First-principles data

Si, Cr_{Si} center, charge -1, spin 3/2, about C3v symmetry, nucleus: Si with 3 Si at 2.32 Å and 1 Cr at 2.43 Å, 2.43 Å from the atom with the most spin by PBEsol on HSE06 geometries → ∫(ρ↑ − ρ↓) dV over the atom's Voronoi cell -0.017 electrons